With r²SCAN+rVV10, we obtain for the ligand transfer F* + HI → I* + HF, which hands I to a top In atom (originally bonded to 6 F) on InF<sub>3</sub> (01-12) (cell area 1.17 nm²) a Bader atomic charge of the reacting indium atom in the transition-state structure of 2.16 e, a Bader atomic charge of the reacting fluorine atom in the transition-state structure of -0.75 e, a Bader atomic charge of the reacting hydrogen atom in the transition-state structure of 0.13 e and a Bader atomic charge of the reacting iodine atom in the transition-state structure of 0.01 e. With r²SCAN+rVV10, we obtain for the reaction SiH(NMe2)3 → SiH(NMe2)2* + NMe2* (dissociative adsorption) on amorphous InGaZnO<sub>4</sub> with no terminating surface groups (simulation cell of area 1.16 nm²) (remark: one patch of a glass that a learned potential made; charges from the smooth valence density) a net charge on the reacting In atom from Bader analysis of the transition state of 1.81 e, a net charge on the reacting O atom from Bader analysis of the transition state of -1.45 e, a net charge on the reacting Si atom from Bader analysis of the transition state of 2.95 e and a net charge on the reacting N atom from Bader analysis of the transition state of -1.21 e. With r²SCAN+rVV10, we obtain for the etch step CH3Cl(g) → CH3 (on 1 P) + Cl (on 1 In) (CH3Cl breaking its C-Cl bond) on clean (110) surface of InP (cell area 1.47 nm²) a Bader atomic charge of the reacting indium atom in the transition-state structure of 1.02 e, a Bader atomic charge of the reacting phosphorus atom in the transition-state structure of -0.81 e, a Bader atomic charge of the reacting carbon atom in the transition-state structure of 0.02 e and a Bader atomic charge of the reacting chlorine atom in the transition-state structure of -0.47 e.